Calculated properties

Calculations on W substituting for Ti (W$_{Ti}$) (site 2 of 3) in Ti$_{10}$Ga$_6$N [P$\bar{3}$1m] (1 in 20) with PBEsol yield a density of states N(E) averaged over approximately E$_F$ ± 0.4 eV of 0.883 states/eV per atom.

With PBEsol, we obtain for Ti$_4$BN$_2$ [Cmcm] a density of states N(E) averaged over approximately E$_F$ ± 0.4 eV of 0.480 states/eV per atom.

With vdW-DF-C09, we obtain for MoIr3 [P63/mmc] a density of states N(E) averaged over approximately E$_F$ ± 0.4 eV of 0.639 states/eV per atom.

Calculations on SnMoTe$_4$ [P$\bar{6}$m2] with HSE06 (remark: doubtful) yield a density of states N(E) averaged over approximately E$_F$ ± 0.4 eV of 0.324 states/eV per atom.

Calculations on alpha-tin with optB86b-vdW yield a density of states N(E) averaged over approximately E$_F$ ± 0.4 eV of 0.098 states/eV per atom.

With HSE06, we obtain for a neutral S vacancy (3-fold site) in Rh3S8 [R-3] (33-atom cell) a density of states N(E) averaged over approximately E$_F$ ± 0.4 eV of 0.193 states/eV per atom.

Calculations on Ta$_4$SiSe$_8$ [F$\bar{4}$3m] with rVV10 yield a density of states N(E) averaged over approximately E$_F$ ± 0.4 eV of 0.590 states/eV per atom.

Calculations on HfTaAg [P4/nmm] with AM05 yield a density of states N(E) averaged over approximately E$_F$ ± 0.4 eV of 0.817 states/eV per atom.

With PBEsol, we obtain for Pd substituting for Pt (Pd$_{Pt}$) (site 1 of 2) in D0c Pt$_3$Al (1 in 24) a density of states N(E) averaged over approximately E$_F$ ± 0.4 eV of 0.524 states/eV per atom.

With HISS, we obtain for Pt$_2$Ni$_4$Al$_5$Ga [Imm2] (middle pair) a density of states N(E) averaged over approximately E$_F$ ± 0.4 eV of 0.283 states/eV per atom.

Calculations on Pd substituting for Pt (site 2 of 3) in Pt5Zn [P4/mmm] (1 in 20) with PBEsol yield a density of states N(E) averaged over approximately E$_F$ ± 0.4 eV of 1.064 states/eV per atom.

With r2SCAN, we obtain for Cr substituting for Nb (Cr$_{Nb}$) in Nb$_2$Pd$_9$Sb [P4/mmm] (1 in 4) a density of states N(E) averaged over approximately E$_F$ ± 0.4 eV of 0.524 states/eV per atom, an electron spin polarization in an energy window around E$_F$ of 14.63 %, a total spin moment m$_s$ of the cell of 4.046 μB and a max. atomic spin moment m$_s$ of 3.750 μB.

Calculations on a neutral Pt vacancy (V$_{Pt}$) (site 1 of 4) in Sr$_3$LaPt$_8$ [Cm] (36-atom cell) with HISS yield a density of states N(E) averaged over approximately E$_F$ ± 0.4 eV of 0.469 states/eV per atom.

Calculations on Pd substituting for Cu (Pd$_{Cu}$) in CuHf$_2$Bi$_3$ [P$\bar{4}$m2] (1 in 4) with HSE06 yield a density of states N(E) averaged over approximately E$_F$ ± 0.4 eV of 0.413 states/eV per atom.

Calculations on Ti5N2 [P-1] with MS-PBEl yield a density of states N(E) averaged over approximately E$_F$ ± 0.4 eV of 0.653 states/eV per atom.

With mBEEF, we obtain for Ge3Si5C6 [P1] a density of states N(E) averaged over approximately E$_F$ ± 0.4 eV of 0.102 states/eV per atom.

With HSE06, we obtain for W substituting for Ca in CaCuO2 [P4/mmm] (1 in 8) a density of states N(E) averaged over approximately E$_F$ ± 0.4 eV of 0.209 states/eV per atom.

With AM05, we obtain for Sr on the Ba site (6-fold site) in Ba8AuN2 [No. 12] (x_Sr = 12.5%) a density of states N(E) averaged over approximately E$_F$ ± 0.4 eV of 0.581 states/eV per atom.

With PBEsol, we obtain for Al substituting for Ge (Al$_{Ge}$) (next to 1 Ge and 3 Sn) in Sn$_2$Ge$_3$C [Cm] (1 in 18) a density of states N(E) averaged over approximately E$_F$ ± 0.4 eV of 0.109 states/eV per atom.

With rVV10, we obtain for Ta$_2$NbWS$_8$ [Pmm2] a density of states N(E) averaged over approximately E$_F$ ± 0.4 eV of 0.569 states/eV per atom.

Calculations on a neutral Zn vacancy in CaZnSi [P63/mmc] (54-atom cell) with PBEsol yield a density of states N(E) averaged over approximately E$_F$ ± 0.4 eV of 0.235 states/eV per atom.

Calculations on Sr2PtCu3Ge4 [C222] with HSE06 yield a density of states N(E) averaged over approximately E$_F$ ± 0.4 eV of 0.345 states/eV per atom.

Calculations on W substituting for Ta in Ta2MoPd [P4/mmm] (1 in 16) with HISS yield a density of states N(E) averaged over approximately E$_F$ ± 0.4 eV of 0.592 states/eV per atom.

With PBEsol, we obtain for URuGa$_5$ [P4/mmm] (remark: not the ground state) a density of states N(E) averaged over approximately E$_F$ ± 0.4 eV of 0.950 states/eV per atom, an electron spin polarization in an energy window around E$_F$ of 22.96 % and a max. atomic spin moment m$_s$ of 1.350 μB.